Compound, Symmetry, Case, Method, Result
Sc2WB6, P6/mmm, -, DFT (PBEsol), electronic density of states near the Fermi level (within about 0.2 eV) 0.112 states/eV per atom; Hill-averaged shear modulus GH 243.3 GPa; VRH-averaged elastic modulus E 552.0 GPa; second-order elastic constant C11 613.9 GPa; second-order elastic constant C12 54.34 GPa; second-order elastic constant C13 128.7 GPa
cubic PtScAs, F-43m, -, hybrid DFT (HSE06), V/N 19.0 A^3/atom
monoclinic Ga2In2AsSbP2, Pm, pressurized to 0.5 GPa, HISS, V/N 25.0 A^3/atom
monoclinic BiYSr2O6, C2/m, -, AM05, effective mass of electrons 0.51 mₑ